First-principles data

HSE06 run on MgZn2In2O6 (magnesium zinc indium oxide) (R3m), under biaxial strain of +2% in the (11-20) plane finished: computed bandgap energy = 2.56 eV
HSE06 run on Nb2TaVC2 (Cm) finished: computed bandgap energy = 0.00 eV
HLE16 run on Cs2AgInCl6 double perovskite finished: computed bandgap energy = 2.73 eV
WC run on Na2SnGeBr6 (R3) finished: computed bandgap energy = 1.66 eV
HISS run on Zr2TiS2Se4 (P3m1) finished: computed bandgap energy = 0.98 eV
MS-PBEl run on VF5 (vanadium fluoride) (P4/n) finished: computed bandgap energy = 3.72 eV
TASK run on fluorite-type SrCl2 (Fm-3m), +2.4% biaxial strain in the (111) plane finished: computed bandgap energy = 7.87 eV; vs observed: unstrained SrCl2 (Fm-3m): band gap = 7.5 eV
HSE06 run on V-Mo compound VMo2 (P-3m1) finished: computed bandgap energy = 0.00 eV